| Crystal | Space group | System | Theory | Remark | E_sol (no ZPE) [eV] | Energy of solution corrected for zero-point vibrations using r2SCAN frequencies [eV] |
|---|---|---|---|---|---|---|
| Ti₂N (dititanium nitride) | P4₂/mnm, #136 | one He atom captured by the N monovacancy, He adjacent to 4 Ti, incl. N vacancy formation, μ_He from He(g), μ_N from pure N | r²SCAN+rVV10 on rescaled r²SCAN geometries | not checked against measurements | 7.38 | 7.47 |